Simulation summary

1. P42/nmc HfO2 containing 1.56% uncompensated V_O per O site, pseudomorphic to the polar phase's (111) plane biaxially strained by 0%, adopting its own minimum-energy orientation, Hf32O63 cell: r²SCAN+rVV10 mean qB(Hf) 2.70 e, mean qB(O) -1.37 e
2. TiN(111), with a full layer of O in the places of the next N, and H on one O in three, F atom (in F4S, which has no bond to the surface; bonded to S; one of 2 alike) of reacted SF6 (split into F4S (with no bond to the surface) and 2 × F (on Ti)), coverage 1.08 per nm²: PBEsol ΔSCF on r²SCAN+rVV10 geometries (remark: its lab check passed, but had no case like this; an idealized termination; other products may be lower; a charge-transfer final state, so the main line may lie higher) Fermi-referenced F 1s XPS binding energy calibrated to a single measured peak 687.34 eV
3. the gas-phase dissociative electron attachment e⁻ + MoO2(OMe) → MoO(OMe) + O⁻: CCSD(T)//ωB97X-D3(BJ) (remark: not checked against measurements; some of this molecule's thresholds have a large triples correction) thermochemical onset at 0 K 5.01 eV
4. perovskite cell of 8 SrHfO3 units with 1 of its strontium atoms replaced by magnesium, stress-free, space group Pm, pseudocubic axes a ≤ b ≤ c, single domain at 0 K and fixed strain: DFT (PBEsol) (remark: the same calculation in r2SCAN+rVV10 missed its lab check) mean static dielectric constant ε0 27.2, static dielectric constant along a 27.2, total (electronic + ionic) dielectric constant along b 27.4, static dielectric constant along c 26.9
5. Pd3CdO4 [Pm-3n], structure optimized with r2SCAN: r²SCAN + spin-orbit coupling + Boltzmann transport with a constant relaxation time (remark: the same calculation in r2SCAN missed its lab check on Hall coefficients for a constant mean free path; it has a gap, or nearly one, in some functional, so may be no metal; the mean Hall coefficient's sign depends on the scattering that is assumed) low-field ordinary Hall constant at 295 K (positive if hole-like) -23.4 ×10⁻¹⁰ m³/C
6. amorphous InGaZnO4 capped with amorphous SiO2, O atom (bonded to 1 H at 0.99 Å, 1 Ga at 1.89 Å, 1 In at 2.15 Å and 1 Zn at 2.27 Å; bonded to the added H; 1.4 Å into the amorphous InGaZnO4 from the interface) at an O vacancy with added 2 H (charge +2; 1.0 Å into the amorphous SiO2 from the interface) in a stack: r²SCAN ΔSCF on HSE06 geometries (remark: atoms' shifts narrowly missed their lab check; one small model of the interface; includes a wider rearrangement of the stack) O 1s chemical shift from the average binding energy in the bulk-like region of the amorphous InGaZnO4 in the absence of the defect 1.81 eV
7. α-cristobalite SiO2(101) surface with 4.9 single silanol groups per nm², C atom (in C7H11NZr; bonded to 3 H and N; one of 2 alike) of the adsorbed product of the step O-Zr(C5H5)(NMe2)2* + H → O-Zr(C5H5)(NMe2)* + HNMe2 (earlier: ZrCp(NMe2)3 binds at O-H and loses NMe2 as HNMe2), adsorption density 0.61 nm⁻²: r²SCAN ΔSCF on r²SCAN+rVV10 geometries (remark: not checked against measurements; the product may have lower forms) C 1s BE shift vs. C bonded to 3 H and N in ZrCp(NMe2)3(g) -0.46 eV, initial-state part of the C 1s shift (relative to C bonded to 3 H and N in gaseous ZrCp(NMe2)3) 0.18 eV, final-state (screening) part of the C 1s shift (relative to C bonded to 3 H and N in gaseous ZrCp(NMe2)3) -0.64 eV
8. the reaction MoO2(acac)2* → MoO(acac)2* + O* on Mo(110) precovered with 9.1 H per nm², 1.75 nm² cell, acac: acetylacetonate: harmonic transition-state theory on RPBE//rev-vdW-DF2 (remark: the barrier may be too high, as the path starts above the reactants' lowest state; only an estimate, as no saddle converged; may be too fast, as any rise to the separated fragments isn't counted) base-10 logarithm of the forward reaction rate constant in s⁻¹ at 200 °C 4.5, base-10 logarithm of the forward reaction rate constant in s⁻¹ at 300 °C 5.9, base-10 logarithm of the forward reaction rate constant in s⁻¹ at 400 °C 6.9, log10 of the reactive sticking coefficient at 300 °C, neglecting site blocking by the layer 0.0
9. wurtzite GaN containing 41.7 at.% lutetium relative to total cations, unstressed single-domain crystal, disorder represented by a single Ga28Lu20N48 quasirandom cell: r2SCAN meta-GGA (remark: the same calculation in r2SCAN+rVV10 missed its lab check) piezoelectric strain constant d33 17.6 pm/V, piezoelectric strain constant d31 -7.2 pm/V, piezoelectric strain constant d15 -3.7 pm/V, d33,f (clamped film, along c) 8.93 pm/V
10. TaN [P-6m2], Mo diffusion by exchange with a vacancy, at a Ta lattice site with a paired Ta vacancy, rich limits bounded by the pure elements or by spontaneously forming vacancies, no competing compounds included: r2SCAN meta-GGA (remark: this method missed its lab check; diffusion in real samples may be far faster) Q with thermal equilibrium vacancies (Ta-rich limit) 7.12 eV, Q with thermal equilibrium vacancies (N-rich limit) 4.46 eV
11. baddeleyite (ZrO2), pair made of a C substitutional on O and H at an interstitial site, charge 0, spin 1/2, on the O site with 3 Zr at a mean 2.09 Å, about C1 symmetry, nucleus: Zr with 6 O at 2.10 to 2.24 Å, 1 C at 2.21 Å and 1 H at 2.25 Å, 2.21 Å from the atom with the most spin: DD-PBE0 on HSE06 geometries (remark: this charge is never the stable one; the sign means little, as η is near 1) ⁹¹Zr quadrupole coupling constant CQ 20.0 MHz
12. two-atom system of uncharged Ar and As in free space, energies in the center-of-mass system, collision at zero impact parameter, lowest state found: scalar-relativistic ωB97M-V (remark: not checked against measurements) distance of closest approach at 1000 eV 0.523 Å, distance of closest approach at 3000 eV 0.3493 Å
13. Al(C2H5)I* dissociation to Al(C2H5)* + I* on the Al3Sc(111) surface exposing both Al and Sc: harmonic transition-state theory on RPBE//rev-vdW-DF2 base-10 logarithm of the forward reaction rate constant in s⁻¹ at 200 °C 12.2, base-10 logarithm of the forward reaction rate constant in s⁻¹ at 300 °C 12.2, base-10 logarithm of the forward reaction rate constant in s⁻¹ at 400 °C 12.3, log10 of the reverse rate constant in s⁻¹ at 300 °C, per site at unit coverages 11.0
14. amorphous Si2N2O with 1.7 NH2, 3.4 OH and 3.4 NH per nm², bis(ethylcyclopentadienyl)ruthenium adsorbed, 1.18 nm² cell: transition-state theory on ωB97M-V//r²SCAN+rVV10 (remark: not checked against measurements; one patch of a glass that a learned potential made; the slab has a lower form) Arrhenius activation energy for molecular desorption (250 °C) 0.93 eV, lg(k_des/s⁻¹), molecular desorption, T = 150 °C 6.3, lg(k_des/s⁻¹), molecular desorption, T = 250 °C 8.4, lg(k_des/s⁻¹), molecular desorption, T = 350 °C 9.9, lg(k_des/s⁻¹), molecular desorption, T = 450 °C 10.9
15. reaction of Ru(acac)3* with O* on Ru(0001) to give Ru(CH3C(O)CHC(CH2)O)(acac)2* and OH*, acac: acetylacetonate: optB88-vdW//rev-vdW-DF2 (remark: this method puts whole depositions too far uphill; an adsorbed state has a lower form, perhaps behind a barrier; close to its periodic image, so may depend on the cell's size) reaction energy with each species adsorbed separately -0.96 eV
16. bare tungsten(110), 1,2,4-triazole adsorbed, in-plane cell area 1.13 nm², pressure of the gas 10 Pa: transition-state theory on r²SCAN+rVV10 log10(equilibrium coverage) of the molecularly adsorbed species at 250 °C, as a fraction of sites and with reactions neglected 0.0